Calculated properties

Be4 Br6 Cl1 I1 (Pm), superlattice, 1/1 stacking
functional: rev-vdW-DF2
effective mass of electrons: 0.47 m_0

C3 Hf1 Si2 (P6_3mc)
functional: r²SCAN
cell volume per atom: 12.1 Å³/atom